Task: estimate the DFT (PBEsol) result for Tl2ZnGeSe4 in I-42m, no. 121.
Answer: computed direct band gap 0.215 eV

Experiment gives bulk C (diamond, Fd-3m) a smallest direct gap of 7.3 eV (Γ25'v to Γ15c).
Q: What does vdW-DF2 give for C(110) surface in Fd-3m, no. 227 (H-terminated 3.8 Å slab)?
A: The computed direct band gap is 3.517 eV.